Computed values

rubidium potassium gold arsenide (RbKAuAs) (space group Ama2)
functional: DFT-r2SCAN
remark: doubtful
hole mass (harmonic mean over directions): 1.777 m_e

KTl2InBr4 (space group P2/m), -2.4% biaxial strain in the (100) plane, other dimensions held
functional: DFT-HSE06
calculated smallest direct gap: 2.235 eV